First-principles data

We ran r2SCAN+rVV10//rev-vdW-DF2 on the CH3O adsorbate on ruthenium (0001) with ethylbenzene preadsorbed at an areal density of 1.3 nm⁻² (1.59 nm² cell, PhEt: ethylbenzene) (remark: the same calculation in rev-vdW-DF2 missed its lab check on clean surfaces; the clean surface's cell may differ in width) and found that its coverage-induced change in adsorption energy from the clean surface (positive if weaker) is 0.19 eV.
When incoming O atom adsorbed on Rh(111) with 5.7 CO per nm² already on the surface (A = 1.57 nm²) is calculated with optB88-vdW//rev-vdW-DF2 (remark: the same calculation in rev-vdW-DF2 missed its lab check on clean surfaces; the clean surface's cell may differ in width), the coverage-induced change in adsorption energy from the clean surface (positive if weaker) is 0.20 eV.